Simulation summary

When Pb$_{3}$Ti$_{2}$O$_{7}$ [I4/mmm] is calculated with r²SCAN, the Pb 6s orbital occupancy per atom is 1.9, the Pb 6s-band center vs. VBM (occupied states) is -5.99 eV, the Pb 6p orbital occupancy per atom is 0.9, the Pb 6p-band center vs. VBM (occupied states) is -3.58 eV, the Ti 3d orbital occupancy per atom is 1.9 and the Ti 3d-band center vs. VBM (occupied states) is -3.75 eV.

When yttrium carbonate fluoride (Y(CO$_{3}$)F) [P$\bar{6}$2m] is calculated with r²SCAN, the Y 4d orbital occupancy per atom is 1.0, the Y 4d-band center vs. VBM (occupied states) is -4.35 eV, the C 2p orbital occupancy per atom is 1.4, the C 2p-band center vs. VBM (occupied states) is -6.24 eV, the O 2p orbital occupancy per atom is 4.7 and the O 2p-band center vs. VBM (occupied states) is -3.35 eV.

We ran r²SCAN on LaCu$_{9}$Sn$_{4}$ [I4/mcm] and found that its La 5d orbital occupancy per atom is 2.3, its normalized first moment of the occupied La 5d projected density of states about E$_{F}$ is -2.59 eV, its La 4f orbital occupancy per atom is 0.2, its normalized first moment of the occupied La 4f projected density of states about E$_{F}$ is -1.87 eV, its Cu 3d orbital occupancy per atom is 9.8 and its normalized first moment of the occupied Cu 3d projected density of states about E$_{F}$ is -3.49 eV.

We ran r²SCAN on Ca$_{2}$IrPt$_{3}$Al$_{4}$ [P$\bar{4}$m2] and found that its Ir 5d orbital occupancy per atom is 8.3, its normalized first moment of the occupied Ir 5d projected density of states about E$_{F}$ is -2.84 eV, its Pt 5d orbital occupancy per atom is 9.1, its normalized first moment of the occupied Pt 5d projected density of states about E$_{F}$ is -4.02 eV, its Al 3p orbital occupancy per atom is 2.3 and its normalized first moment of the occupied Al 3p projected density of states about E$_{F}$ is -3.59 eV.

We ran r²SCAN on BaPt$_{6}$B$_{2}$ [P6/mmm] and found that its Ba 5p orbital occupancy per atom is 6.0, its normalized first moment of the occupied Ba 5p projected density of states about E$_{F}$ is -12.52 eV, its Pt 5d orbital occupancy per atom is 9.0, its normalized first moment of the occupied Pt 5d projected density of states about E$_{F}$ is -3.27 eV, its B 2p orbital occupancy per atom is 2.5 and its normalized first moment of the occupied B 2p projected density of states about E$_{F}$ is -5.16 eV.

We ran r²SCAN+U on Tl$_{6}$NpCl$_{12}$ [P$\bar{1}$] and found that its Cl 3p orbital occupancy per atom is 5.4 and its Cl 3p-band center vs. VBM (occupied states) is -2.06 eV.

We ran r²SCAN+rVV10 on Cs$_{2}$NiSb$_{2}$ [Cmcm] and found that its Cs 5p orbital occupancy per atom is 6.0, its Cs 5p-band center vs. VBM (occupied states) is -9.76 eV, its Ni 3d orbital occupancy per atom is 9.0, its Ni 3d-band center vs. VBM (occupied states) is -0.92 eV, its Sb 5s orbital occupancy per atom is 1.7 and its Sb 5s-band center vs. VBM (occupied states) is -8.88 eV.

We ran r²SCAN+rVV10 on C$_{12}$H$_{15}$BrN$_{2}$O$_{2}$ [P2$_{1}$/m] and found that its N 2p orbital occupancy per atom is 2.8, its N 2p-band center vs. VBM (occupied states) is -5.56 eV, its Br 4p orbital occupancy per atom is 4.9 and its Br 4p-band center vs. VBM (occupied states) is -2.63 eV.